r²SCAN run on PaAu2Ge2 (C2/m) (remark: the magnetic order is undecided) finished: largest local moment = 1.00 μB, saturation magnetic polarisation Js = 0.13 T, Fermi-level spin polarization magnitude = 46 %, energetic preference for ferromagnetism over the lowest-lying alternative ordering = 4 meV per magnetic atom
r²SCAN run on Fe2GaO4 (Fd-3m) finished: ΔHf = -1.74 eV/atom
GGA-PBE run on SrZnSi (P63/mmc) finished: cell volume per atom = 24.1 Å3/atom
r²SCAN run on TlAsTeO6 (P312) finished: magnetic moment per atom = 0.00 μ_B/atom